Simulation summary

According to LDA, orthorhombic Si5C7 in Amm2 (external pressure of 0.5 GPa) has a theoretical bandgap of 0.00 eV.